DFT results

Fe7Co in Immm, (011) surface, ending in Fe over Co by r2SCAN -> electron work function 4.42 eV
(010)-oriented perovskite Mn₂CrSbO₆ surface, 2 O termination above MnO by r2SCAN+U -> sphere-integrated magnetic moment of the topmost manganese atoms 4.10 μB, sphere-integrated magnetic moment of the topmost chromium atoms 2.29 μB
kyanite-type Al₂GeO₅, Ge on the Al site (Ge_Al), site 2i at 0.04 0.32 0.3 by r2SCAN with HSE06 band edges -> no. of unpaired electrons for defect charge +1 0.00, no. of unpaired electrons for defect charge 0 1, no. of unpaired electrons for defect charge -1 0.00
(111)-oriented LaOs₂B₂ surface in #70, La termination above B by r2SCAN -> γ_surf 1.70 J/m^2
Na₂UO₂(BO₃) in #63, (100) surface plane, NaO termination above UO₃B by r2SCAN+U -> sphere-integrated magnetic moment of the topmost uranium atoms 0.77 μB
AsPO₄ in #11, O-site vacancy (V_O), site 4f at 0.2 0.56 0.23 by HSE06 (remark: further charges may be stable; By its imaginary polar vibration the perfect crystal would distort at 0 K, and these numbers are for the undistorted form) -> transition level ε(2+/0) measured from the VBM 3.19 eV, transition level ε(2+/0) measured down from the CBM 2.94 eV
(001)-oriented PrPt surface in #63, PrPt termination above PrPt by r2SCAN -> electron work function 3.22 eV
C₁₂H₁₂ErNaO₁₂ in #20 by r2SCAN+rVV10 -> exfoliation energy without layer relaxation 247.9 meV Å⁻², layer-to-layer distance in the crystal 15.11 angstrom, minimum interatomic separation between neighbouring layers 1.60 angstrom
(101̄2)-oriented CaZnSn surface in #186, half a plane of Zn termination above Sn and 2 Ca by r2SCAN -> electron work function 3.46 eV
Ca₄NiO₆ in #167, H interstitial (Hᵢ) by r2SCAN with HSE06 band edges -> transition level ε(+/0) measured from the VBM 1.76 eV, transition level ε(+/0) measured down from the CBM 1.28 eV
(001)-oriented Bi₂Te₂O₇ surface in #12, half a plane of O termination above Te by r2SCAN -> γ_surf 0.37 J/m^2
ScAlTeO₆ in #163, Ce incorporated on the Sc sublattice (Ce_Sc) by r2SCAN with HSE06 band edges -> no. of unpaired electrons for defect charge +1 0.00, no. of unpaired electrons for defect charge 0 1, no. of unpaired electrons for defect charge -1 0.00, no. of unpaired electrons for defect charge -2 1
DyAl₃Cl₁₂ in #151, Mg incorporated on the Al sublattice (Mg_Al), site 3b at 0.93 0.07 5/6 by r2SCAN+rVV10 with HSE06 band edges (remark: further charges may be stable) -> no. of unpaired electrons for defect charge 0 1, no. of unpaired electrons for defect charge -1 0.00
(110)-oriented Ba₅Ag₂ surface in #15, Ba termination above Ag by r2SCAN -> Ba surface-atom displacement along the outward normal, referenced to the slab center -0.10 angstrom
(100)-oriented Th₃Si₂ surface in #127, half a plane of Th termination above Si by r2SCAN -> Th surface-atom displacement along the outward normal, referenced to the slab center -0.21 angstrom
UBrClF in #160 by HSE06 -> theoretical monolayer band gap 2.87 eV